Computed values

Calculations on Pd₂SrTi in P4/mmm with DFT (r2SCAN) yield a reflectance dip wavelength of 420 nm and a reflectance at the dip of 33 %.

With DFT (r2SCAN), we obtain for P₂RuSc₆ in P-62m a reflectance dip wavelength of 540 nm and a reflectance at the dip of 36 %.

Calculations on MnNb₂W in Fm-3m with DFT (r2SCAN) yield a reflectance dip wavelength of 400 nm and a reflectance at the dip of 51 %.

With DFT (r2SCAN), we obtain for GaNiSc₄Zn₂ in R-3m a reflectance dip wavelength of 500 nm and a reflectance at the dip of 43 %.

With DFT (r2SCAN), we obtain for RhS₆Ta₃ in P6₃22 a reflectance dip wavelength of 580 nm and a reflectance at the dip of 27 %.

With DFT (r2SCAN), we obtain for antiperovskite AlCHo₃ a reflectance dip wavelength of 700 nm and a reflectance at the dip of 41 %.

Calculations on Ag₄Ca₂InSn₃ in P-4m2 with DFT (r2SCAN) yield a reflectance dip wavelength of 480 nm and a reflectance at the dip of 45 %.

With DFT (r2SCAN), we obtain for Mg₂RuSc in P4mm a reflectance dip wavelength of 570 nm and a reflectance at the dip of 46 %.

With r²SCAN+rVV10, we obtain for Y4BiPSe2 in P2/m a reflectance dip wavelength of 740 nm and a reflectance at the dip of 22 %.

Calculations on Pd₃Sc₂Sn in P-3m1 with DFT (r2SCAN) yield a reflectance dip wavelength of 480 nm and a reflectance at the dip of 32 %.

Calculations on MgRh₂Y₂ in C2/c with DFT (r2SCAN) yield a reflectance dip wavelength of 560 nm and a reflectance at the dip of 49 %.

Calculations on C in P6₃/mmc with r²SCAN+rVV10 yield a reflectance dip wavelength of 460 nm and a reflectance at the dip of 23 %.